Computed values

crystal; symmetry; system; functional; remark; result
F-43m InP containing 7.3×10²⁰ cm⁻³ of Ge_P defects (3.7% of P sites); -; neutral dopants in a periodic supercell, lattice constants fixed at the undoped r2SCAN+rVV10 values, without SOC; TASK on r2SCAN geometries; not checked against measurements; "shift caused by doping in the lowest of the levels split from the top of the valence band -0.356 eV; spectral weight w of the lowest-lying state split from the VB edge 26 %; shift caused by doping in the second lowest of the levels split from the top of the valence band 0.264 eV; share of the valence-band-edge spectral weight in the second-lowest split level 73 %"
gaseous SeI2; -; name: selenium diiodide; CCSD(T)//ωB97X-D3(BJ); "not checked against measurements; probably a little low, as the bonds to iodine come out too short"; "EA_vert 1.35 eV; VDE (anion) 3.19 eV"
bixbyite In2O3; Ia-3; W on In's site, on the 24d site with 6 O neighbours at a mean 2.19 Å; DD-RSH-CAM; a lower state may be missing; PL FWHM (300 K, hole capture, initial charge +2) 0.72 eV
4H-silicon carbide; P63mc, no. 186; magnesium atom occupying a silicon lattice site, 4H polytype, charge -2, C3v symmetry, local vibrational mode: the 2nd highest of 4, mostly of atoms other than the defect's Mg, 2-fold degenerate, in a phonon gap; r²SCAN; -; "squared amplitude of the normalized mass-weighted eigenvector on a C atom 2.08 Å from the defect Mg, largest of 3 such values 0.25; fractional contribution to the mode kinetic energy from a C neighbour 2.09 Å away from the Mg of the defect 0.13; fraction of the mode's kinetic energy on a C atom 2.08 Å from the defect's Mg atom (2nd largest fraction among 3 such atoms) 0.11; 3rd largest fractional contribution to the mode kinetic energy among the 3 C neighbors 2.08 Å away from the Mg of the defect 0.08; mode kinetic energy fraction on the defect Mg 0.04"